Computed values

Compound & Case & Method & Remark & Average ICOHP of the intact Si–Ge back bonds before surface modification (lifted surface Si bonded to 3 added Br) [eV] & Mean ICOHP of unbroken Si–Ge backbonds after surface modification (lifted surface Si bound to 3 added Br) [eV] \\
\hline
clean Si$_{0.5}$Ge$_{0.5}$(100)-p(2×2) with asymmetric dimers after uptake of 13.1 Br/nm² & surface area of 1.23 nm² per cell & r²SCAN+rVV10 & a rebuilt layer, which a real surface needn't reach; from a provisional projection; one random arrangement of the alloy & -5.08 & -4.89 \\